ferroelectric LiNbO$_3$ (R3c) by GW (G0W0 from PBE) => theoretical E$_{gap}$ 5.0 eV [measured: optical gap 3.78 eV (ferroelectric, direct, optical absorption)]
cubic SrTiO$_3$ (Pm$\bar{3}$m), +2.4% axial strain along [111] at fixed cross-section by WC => theoretical E$_{gap}$ 1.8 eV [measured: unstrained SrTiO3 (Pm-3m): band gap 3.2 eV (bulk)]
tetragonal HfO$_2$ by optB88-vdW => theoretical E$_{gap}$ 4.8 eV [measured: HfO2 (phase not stated): band gap 5.8 eV]
NbWSe$_4$ (P$\bar{3}$m1), -2.4% biaxial (0001) strain at constant perpendicular cell length by GFN1-xTB (tight binding) => theoretical E$_{gap}$ 0.0 eV
CoNiTi2O6 (R3), +4.5% shear strain between [1-100] and [11-20] by PBE => theoretical E$_{gap}$ 0.4 eV
ZnInAlO4 (Imma) by HSE06@PBE => theoretical E$_{gap}$ 3.5 eV
Al$_2$NP (P3m1), at p = 20 GPa by PBEsol => theoretical E$_{gap}$ 0.0 eV
Rb$_2$AgSbO$_4$ (P2$_1$/m), constrained to the Rb$_2$AgAsO$_4$ lattice by revTPSS => theoretical E$_{gap}$ 0.8 eV